Within optB88-vdW//r²SCAN+rVV10, the reaction tBuCOOH → O2CtBu* + H* (by O-H scission, opening one of the surface's Si-O bonds; tBuCOOH = pivalic acid) on non-crystalline SiO2 with 4.1 surface OH groups per square nanometer (1.45 nm² cell) (remark: r2SCAN+rVV10 missed its lab check on barriers; one patch of a glass that a learned potential made; the slab has a lower form) is found to have an E_TS − E_IS, with the adsorbed state as initial state (IS) of 1.46 eV and a transition-state level, with the zero of energy at the separated reactants of -0.02 eV.

The reaction O-H* + MoO2Cl2 → O-MoO2Cl* + HCl (first ligand exchange) on Si(111), with one OH on each top Si atom (1.15 nm² cell) was studied in r²SCAN+rVV10 (remark: this method missed its lab check on barriers), where its surface reaction barrier from the adsorbed reactant, E_act equals 0.86 eV, its ΔE‡ measured from the infinitely separated reactants equals -0.10 eV, its reverse activation barrier measured from the adsorbed final state equals 0.66 eV and its overall kinetic barrier for reaction and desorption (largest cumulative climb between any state and a later one) equals 0.86 eV.